First-principles data

formula; symmetry; case; method; remark; result
W(NtBu)2(NMe2)2 adsorbed on bare AlN(10-10); -; coverage 0.59 per nm², reacted: split into WC10H24N3 (on Al and N) and C2H6N (on Al), 1 W-N bond opened; ωB97M-V//r²SCAN+rVV10; "not checked against measurements; other products may be lower"; reactive adsorption energy from the gas (negative if exothermic) -5.50 eV
amorphous GeSe2; -; one CO2 molecule, at one cell's bottleneck, centred 2.28 Å from the nearest atom of the undisturbed glass, closest contact O to Se 3.00 Å; transition-state theory on r²SCAN+rVV10; "not checked against measurements; a learned potential made the glass; may hold only below about 10^5 Pa; uncertain by an order of magnitude or more; a real film may be far more permeable"; log10 of the permeability in mol/(m s Pa) (that cell's, dilute gas, 25 °C) -23.0
monoclinic HfO2; P21/c; Sc on Hf's site next to W on Hf's site, charge -1, spin 1, about C1 symmetry, nucleus: Sc with 7 O at 2.07 to 2.35 Å, part of the defect, 3.25 Å from the atom with the most spin; HSE06; -; "net spin on the atom (in its Voronoi cell) 0.003 electrons; net s spin on the atom (in its PAW sphere) 0.001 electrons; net d spin on the atom (in its PAW sphere) 0.002 electrons"
Ag diffusion in bulk hcp Ru; -; -; PBEsol; the same calculation in r2SCAN missed its lab check; "energy of the substitutional Ag above the most stable state of Ag there 0.00 eV; energy of the pair of substitutional Ag and a vacancy on Ru sites above the most stable state of Ag there 2.66 eV"
CH3-terminated amorphous SiO2 (4.1 Si-CH3 nm⁻²); -; "surface C atom (bonded to 2 H, and to N of the adsorbate; 0.9 Å above the adsorbate-free surface's top heavy atom) beside reacted atomic N (turned into CH3N (with CH3 from the slab, on Si)), coverage 0.69 per nm²"; r²SCAN+rVV10; "one small patch, and a learned potential made the glass; other products may be lower"; "bond length C-H 1.08 Å; bond length C-N (to the adsorbate) 1.39 Å"
baddeleyite (ZrO2); -; magnesium–nitrogen defect pair (Mg_Zr–N_O), charge 0, spin 1/2, on the O site with 3 Zr at a mean 2.09 Å, about C1 symmetry, nucleus: Zr with 6 O at 2.11 to 2.22 Å and 1 N at 2.24 Å, 2.24 Å from the atom with the most spin; DD-PBE0 on HSE06 geometries; the isotropic part lacks core polarization; axial ⁹¹Zr hyperfine coupling b (A∥ = a + 2b) 0.68 MHz
bare InN(10-10) surface; -; "reaction PH3(g) → PH2* + H* (dissociative adsorption; PH2 goes to the N atom and H to the In atom) at two bonded surface atoms (bare In and bare N), 1.61 nm² cell"; transition-state theory on HSE06-D3(BJ)//r²SCAN+rVV10; r2SCAN+rVV10 missed its lab check on barriers; "log10 of the rate of crossing the barrier in s⁻¹ (from the gas at 1 Torr, per free site, 550 °C) 4.6; log10 of the rate of crossing the barrier in s⁻¹ (from the gas at 1 Torr, per free site, 700 °C) 4.2; log10 of the rate constant of crossing the barrier in s⁻¹ (from the adsorbed state, 400 °C) 6.9; log10 of the rate constant of crossing the barrier in s⁻¹ (from the adsorbed state, 550 °C) 7.8; log10 of the rate constant of crossing the barrier in s⁻¹ (from the adsorbed state, 700 °C) 8.4"
otherwise clean Si(001)-2×1; -; band of the wag of SiH2 bonded to Ge and Si (one mode per cell) at the reacting site before the step SiH2* → SiH* + H* (bridging neighbouring atoms of two dimers in one row (Si and Ge)), 2.4 nm² cell; rev-vdW-DF2; not checked against measurements; infrared intensity (per cell, field normal to the surface) 0.3 km/mol